First-principles data

[HSE06] Se5TeZn6 (P3m1, #156): calculated direct gap E_g,dir = 1.476 eV
[HSE06] AlAs3Ga3P (R3m, #160): calculated electronic band gap = 1.6 eV
[GGA-PBEsol] Ga2SiTe (I-42d), +2% uniaxial strain along [001], other dimensions held (remark: without LO-TO splitting): highest Γ-point phonon frequency = 394 1/cm
[r²SCAN] CrIr3 (Pm-3m): softest optical mode frequency at q = 0 (negative if unstable) = 127.8 1/cm
[MACE-MPA-0 (machine-learned potential)] Al4Au4NbV3 (C2/m, #12) (remark: not the ground state): polycrystalline shear wave velocity = 2.142 km/s, elastic Debye temperature θ_D = 286.4 K
[r²SCAN] epsilon-FeSi (P213): ρ = 6.524 g/cm^3, mean nearest-neighbor separation = 2.257 Å, length of lattice vector a = 4.405 Å, shortest interatomic distance involving Fe = 2.257 Å [lab value: density 6.1 g/cm³, a = 4.48 Å (fersilicite)]
[r²SCAN-L] Cu2GeS2Te (Imm2, #44), +1% uniaxial strain parallel to [010]: calculated direct gap E_g,dir = 0.255 eV
[HSE12] nickel indium sulfide (NiIn2S4) (C2/m, #12): calculated electronic band gap = 1.8 eV
[HSE06+D3(BJ)] Hf2S2Se4Zr (C2/m, #12) (remark: without LO-TO splitting): highest Γ-point phonon frequency = 321 1/cm
[r²SCAN] AsB3PSb (P3m1, #156), -2.25% equibiaxial strain in (0001): softest optical mode frequency at q = 0 (negative if unstable) = 107.8 1/cm, lattice thermal conductivity (κ_xx + κ_yy + κ_zz)/3 at 300 K = 240.1 W/m-K, phonon thermal conductivity perpendicular to the c-axis at 300 K = 299.5 W/m-K, κ_ph ∥ c at 300 K = 121.4 W/m-K, directionally averaged lattice thermal conductivity at 300 K without isotope scattering = 286.7 W/m-K
[M11-L] MoN3Y (Ama2, #40), +1.5% equibiaxial strain in (010): calculated electronic band gap = 1.5 eV
[HSE06] Rb2PtSe2 (Immm), +3.6% biaxial strain in the (100) plane: calculated direct gap E_g,dir = 2.596 eV, elastic strain energy = 12.06 meV/atom, mean biaxial stress (tension positive) = 1.710 GPa
[PET-MAD-S 1.6+D3(BJ) (machine-learned potential)] YClBr2 (C2/m), +0.75% biaxial strain in the (001) plane (remark: without LO-TO splitting): highest Γ-point phonon frequency = 261 1/cm
[LDA] GaGeSb (P-3m1): average volume per atom = 26 Å3/atom
[GGA-PBEsol] S5SeSn2V (P3m1, #156): calculated electronic band gap = 0.0 eV
[PET-OMat-S (machine-learned potential)] TiPt4Al3 (P4/mmm): second-order elastic constant C44 = 60.41 GPa, Poisson's ratio (Hill) = 0.380, aggregate compressional wave velocity V_P = 4.415 km/s, polycrystalline shear wave velocity = 1.941 km/s, elastic Debye temperature θ_D = 263.9 K
[GGA-PBEsol] Zr2SnN (R3m) (remark: doubtful): ρλ along the c-axis = 26.52 10⁻¹⁶ Ω m²
[GGA-PBEsol] AuY (Cmcm, #63), with the lattice vectors of YPd: DOS within ~0.2 eV of E_F = 0.649 states/eV per atom, Fermi velocity averaged over the Fermi surface = 4.068 10⁵ m/s
[HISS] Sc2C (R-3m): average volume per atom = 18 Å3/atom
[PET-MAD-S 1.6 (machine-learned potential)] CGeSi3Sn5 (Cm, #8) (remark: without LO-TO splitting): highest Γ-point phonon frequency = 561 1/cm
[G0W0+BSE] O4SnZr (I4_1md, #109): n_BSE(589 nm) = 2.055
[WC] dimanganese arsenide (Mn2As) (P4/nmm, #129): DOS within ~0.2 eV of E_F = 1.005 states/eV per atom, spin polarisation of the electronic states near the Fermi level = -29.85 %, largest on-site spin moment = 3.455 Bohr magnetons [lab value: ordered moment 3.7 μB (tetragonal, powder, for Mn, Mn(I) site, neutron diffraction)]
[GGA-PBEsol] Cu4S3Se5Si2Zn2 (P1, #1) (remark: doubtful): mean electronic dielectric constant ε_∞ = 8.774, orientationally averaged refractive index in the long-wavelength limit = 2.962
[GGA-PBEsol] F2Mn2OSr2Te2 (I4/mmm, #139): softest optical mode frequency at q = 0 (negative if unstable) = 55.21 1/cm